Simulation summary

In the lab, USb (Pm-3m) shows a bulk modulus of 84 GPa (8-coordinate, high-pressure phase).
Q: What does r2SCAN meta-GGA give for USb (Pm3̄m, no. 221)?
A: The bulk elastic modulus is 83 GPa.

Task: estimate the MACE-MPA-0 (machine-learned potential) result for DyCuOSe (P4/nmm, no. 129) (-2.25% biaxial strain in the (100) plane).
Answer: strain energy 7.743 meV/atom and mean biaxial stress (tension positive) -3.401 GPa